Q: What does HSE06 give for an O vacancy near the interface of amorphous Al2O3 on bixbyite In2O3(001) (0.1 Å into the amorphous Al2O3 from interface 1, at a site bonded to 2 Al + 2 In) (remark: one site in one model; a metastable level; includes a wider rearrangement of the stack; not converged with the cell's size; this method missed its lab check)?
A: The ε(+1/0) above E_V of bixbyite In2O3 is 2.51 eV, the transition level below conduction band of bixbyite In2O3 (+1/0) is 0.09 eV, the Fermi level above the amorphous Al2O3 VBM at which charge states +1 and 0 have equal formation energy is 2.68 eV and the trap depth below the conduction band of amorphous Al2O3, +1/0 transition is 2.76 eV.